Calculated properties

[r2SCAN + spin-orbit coupling] Hf₂RuPdSb₂ in No. 122, hole carriers (remark: The undoped crystal's own electrons and holes change the coefficient by 10 μV/K or more up to 10¹⁸ per cm³ at 900 K, and the second set's often at heavier doping and lower temperature too. Those values hang on the gap, and on giving electrons and holes the same relaxation time. HSE06 gives these bands a gap of 1.12 eV): Seebeck coefficient α for a doping density of 1e+18/cm³ at 600 K = 671 μV K⁻¹, Seebeck coefficient α for a doping density of 1e+19/cm³ at 600 K = 474 μV K⁻¹, Seebeck coefficient α for a doping density of 1e+20/cm³ at 600 K = 281 μV K⁻¹, Seebeck coefficient α for a doping density of 1e+21/cm³ at 600 K = 126 μV K⁻¹